Simulation summary

Compound; Space group; System; lab value; Functional; Remark; Result
AlB2-type TaB2; -; -; -; r²SCAN+SOC; "not checked against measurements; the phonons aren't converged"; "EPC constant λ 1.16; λtr (∥ a) 1.08; λtr,c 1.15; ωln (log-averaged phonon frequency) 18.3 meV"
CsCl-type IrAl; -; -; -; r²SCAN+SOC; not checked against measurements; "EPC constant λ 0.0975; λtr 0.0712; ωln (log-averaged phonon frequency) 16.2 meV"
L12 Zr3Al; -; -; -; DFT-PBEsol; not checked against measurements; "EPC constant λ 0.399; λtr 0.390; ωln (log-averaged phonon frequency) 16.9 meV"
Cu3Al; Pmmn; with the a axis shorter than b; -; RPBE; not checked against measurements; "EPC constant λ 0.290; λtr (∥ a) 0.268; transport electron-phonon coupling constant λtr along b 0.290; λtr,c 0.302; ωln (log-averaged phonon frequency) 16.8 meV"
CaZn2Al2; I4/mmm; -; -; DFT-r2SCAN; not checked against measurements; "EPC constant λ 0.323; λtr (∥ a) 0.304; λtr,c 0.340; ωln (log-averaged phonon frequency) 19.2 meV"
ThCr2Si2-type YIr2Si2; -; -; -; DFT-PBEsol; not checked against measurements; "EPC constant λ 0.317; λtr (∥ a) 0.348; λtr,c 0.311; ωln (log-averaged phonon frequency) 19.9 meV"
PdIn; Pm-3m; -; -; DFT-r2SCAN; not checked against measurements; "EPC constant λ 0.486; λtr 0.616; ωln (log-averaged phonon frequency) 8.55 meV"
δ′-Al3Li; Pm-3m; -; -; RPBE; not checked against measurements; "EPC constant λ 0.390; λtr 0.351; ωln (log-averaged phonon frequency) 25.2 meV"
Ag2ScAl; Fm-3m; -; -; r²SCAN+SOC; not checked against measurements; "EPC constant λ 0.337; λtr 0.366; ωln (log-averaged phonon frequency) 11.6 meV"
CrB-type CaSi; -; -; -; DFT-r2SCAN; not checked against measurements; "EPC constant λ 0.242; λtr (∥ a) 0.281; transport electron-phonon coupling constant λtr along b 0.230; λtr,c 0.253; ωln (log-averaged phonon frequency) 23.7 meV"
Al6Re; Cmcm; -; -; DFT-PBEsol; not checked against measurements; "EPC constant λ 0.389; λtr (∥ a) 0.380; transport electron-phonon coupling constant λtr along b 0.394; λtr,c 0.437; ωln (log-averaged phonon frequency) 19.9 meV"
Pt2Al3; P-3m1; -; -; RPBE; not checked against measurements; "EPC constant λ 0.183; λtr (∥ a) 0.182; λtr,c 0.171; ωln (log-averaged phonon frequency) 18.8 meV"
hcp Ru; P63/mmc; -; electron–phonon coupling constant = 0.38 (by McMillan's formula, from Tc and Debye temperature with mu* = 0.13); r²SCAN+SOC; not checked against measurements; "EPC constant λ 0.476; λtr (∥ a) 0.508; λtr,c 0.480; ωln (log-averaged phonon frequency) 23.6 meV"
hexagonal Ni3Sn; -; -; -; r²SCAN+SOC; not checked against measurements; "EPC constant λ 0.162; λtr (∥ a) 0.170; λtr,c 0.170; ωln (log-averaged phonon frequency) 17.9 meV"
YAu2Si2; I4/mmm; -; -; DFT-PBEsol; not checked against measurements; "EPC constant λ 0.361; λtr (∥ a) 0.388; λtr,c 0.351; ωln (log-averaged phonon frequency) 12.8 meV"
alpha-Ti; P6_3/mmc; -; electron–phonon coupling constant = 0.38 (hcp); DFT-PBEsol; "not checked against measurements; the lattice has imaginary phonons at 295 K in one or more functionals"; "EPC constant λ 0.608; λtr (∥ a) 0.689; λtr,c 0.732; ωln (log-averaged phonon frequency) 14.7 meV"
B19 MoIr; Pmma; -; -; RPBE; "not checked against measurements; the phonons aren't converged"; "EPC constant λ 0.507; λtr (∥ a) 0.516; transport electron-phonon coupling constant λtr along b 0.545; λtr,c 0.429; ωln (log-averaged phonon frequency) 19.3 meV"
CaNi2P2; I4/mmm; -; -; RPBE; not checked against measurements; "EPC constant λ 0.266; λtr (∥ a) 0.326; λtr,c 0.238; ωln (log-averaged phonon frequency) 20.8 meV"
CsCl-type RuGa; -; -; -; RPBE; not checked against measurements; "EPC constant λ 0.627; λtr 0.765; ωln (log-averaged phonon frequency) 13.1 meV"
bcc Li; -; -; Li (phase not stated): electron–phonon coupling constant = 0.41 (empirical, from tunnelling, Tc and specific heat); RPBE; not checked against measurements; "EPC constant λ 0.417; λtr 0.480; ωln (log-averaged phonon frequency) 16.2 meV"
Au; Fm-3m; -; electron–phonon coupling constant = 0.13 (femtosecond pump-probe reflectivity); r²SCAN+SOC; not checked against measurements; "EPC constant λ 0.227; λtr 0.225; ωln (log-averaged phonon frequency) 8.40 meV"
Ca2MgPt2; Immm; -; -; DFT-r2SCAN; not checked against measurements; "EPC constant λ 0.220; λtr (∥ a) 0.215; transport electron-phonon coupling constant λtr along b 0.231; λtr,c 0.203; ωln (log-averaged phonon frequency) 12.9 meV"
TiNiSi-type ScRuSi; -; -; -; RPBE; not checked against measurements; "EPC constant λ 0.632; λtr (∥ a) 0.639; transport electron-phonon coupling constant λtr along b 0.657; λtr,c 0.659; ωln (log-averaged phonon frequency) 17.9 meV"
SrAg5; P6/mmm; -; -; RPBE; not checked against measurements; "EPC constant λ 0.287; λtr (∥ a) 0.275; λtr,c 0.256; ωln (log-averaged phonon frequency) 7.81 meV"
Li2PdGa; F-43m; -; -; DFT-PBEsol; not checked against measurements; "EPC constant λ 0.404; λtr 0.420; ωln (log-averaged phonon frequency) 14.5 meV"
ScGe2; Cmcm; -; -; DFT-PBEsol; not checked against measurements; "EPC constant λ 0.427; λtr (∥ a) 0.459; transport electron-phonon coupling constant λtr along b 0.440; λtr,c 0.439; ωln (log-averaged phonon frequency) 17.3 meV"
tetragonal SnP; -; -; -; RPBE; not checked against measurements; "EPC constant λ 0.412; λtr (∥ a) 0.484; λtr,c 0.413; ωln (log-averaged phonon frequency) 16.4 meV"
Li2RhAl; F-43m; -; -; r²SCAN+SOC; not checked against measurements; "EPC constant λ 0.297; λtr 0.314; ωln (log-averaged phonon frequency) 19.8 meV"
fluorite-type AuIn2; -; -; -; r²SCAN+SOC; not checked against measurements; "EPC constant λ 0.407; λtr 0.381; ωln (log-averaged phonon frequency) 8.36 meV"
Rh; Fm-3m; -; electron–phonon coupling constant = 0.27 (empirical, from tunnelling, Tc and specific heat); RPBE; not checked against measurements; "EPC constant λ 0.400; λtr 0.425; ωln (log-averaged phonon frequency) 20.0 meV"
C49 ZrSi2; -; -; -; DFT-r2SCAN; not checked against measurements; "EPC constant λ 0.225; λtr (∥ a) 0.225; transport electron-phonon coupling constant λtr along b 0.227; λtr,c 0.221; ωln (log-averaged phonon frequency) 27.7 meV"
tetragonal YC2; -; -; -; DFT-PBEsol; not checked against measurements; "EPC constant λ 0.534; λtr (∥ a) 0.662; λtr,c 0.571; ωln (log-averaged phonon frequency) 25.5 meV"